Computed values

formula; symmetry; theory; remark; ΔEf [eV/atom]; measured
Ni6In2N; Fm-3m, No. 225; r2SCAN; -; -0.13; -
ZrPtS3Se; Cm, No. 8; r2SCAN; doubtful: it includes the strain energy of another functional's geometry; -1.01; -
ZrSi5N8; F-43m, No. 216; PET-OMat-S (machine-learned potential); -; -0.92; -
SrAu3; R-3m; PBEsol; -; -0.49; -
TaW4Nb; Cmm2, No. 35; PBEsol+SOC; doubtful: it includes the strain energy of another functional's geometry; -0.02; -
Zr2Ni2GaSb; I-42d; GAM; -; -0.36; -
SrCaBi2B2S8; Cm; r2SCAN; -; -1.04; -
Cu3TaSe2Te2; Cmm2, No. 35; WC; doubtful: it includes the strain energy of another functional's geometry; -0.35; -
Mg3Hg2O5; I4/mmm, No. 139; PBEsol; -; -1.67; -
Cs2SnBrI3; Immm, No. 71; r2SCAN; -; -1.47; -
calcium disulphide (CaS2); Cmcm, No. 63; SevenNet-l3i5 (machine-learned potential); -; -1.30; -
TaWS2Se2; P3m1; r2SCAN+D3(BJ); -; -0.93; -
AuGa7; Fm-3m; PBEsol; -; -0.01; -
Mo3Cu; Immm; MACE-MPA-0 (machine-learned potential); -; 0.24; -
Cd3HgZn2S6; P3m1, No. 156; optB88-vdW; -; -0.73; -
Mg6Rh2Pd; P-3m1, No. 164; HSE06; doubtful: it includes the strain energy of another functional's geometry; -0.54; -
Sc2HfCu; P4/mmm, No. 123; MS2; doubtful: it includes the strain energy of another functional's geometry; -0.09; -
KSe8; I4/mmm; r2SCAN; -; -0.12; -
Ga2Al2PSb2As; C2, No. 5; PET-OMAD-S (machine-learned potential); -; -0.25; -
Ca2Pd2Si; Immm, No. 71; r2SCAN; -; -0.79; -
antipolar orthorhombic zirconium oxide; -; LDA; doubtful: it includes the strain energy of another functional's geometry; -3.88; ZrO2 (phase not stated): formation enthalpy -1090 kJ/mol (298 K)
Hf3Se2; I4/mmm, No. 139; vdW-DF2; -; -0.83; -
BaZnCO3F2; P63/m, No. 176; PBEsol; -; -2.41; -
Ca2ScO3; Immm, No. 71; optB86b-vdW; -; -3.17; -
SrPd2Ga3; P6/mmm, No. 191; vdW-DF3-opt1; -; -0.64; -
CsRb2KI4; Cmmm, No. 65; HSE06; -; -1.71; -
In2Al4AsP3Sb2; C2, No. 5; LDA; -; -0.32; -
Li2CdPbBr6; R3, No. 146; optB88-vdW; -; -1.45; -
Pb3Sc4O9; R-3, No. 148; HSE06; -; -2.60; -
Mg2SnGeO6; R3, No. 146; optPBE-vdW; -; -2.31; -
Ag3BiS4; I-42m; rev-vdW-DF2; -; -0.11; -
Ga2GeTe; I-42d, No. 122; PET-MAD-S 1.6 (machine-learned potential); -; -0.25; -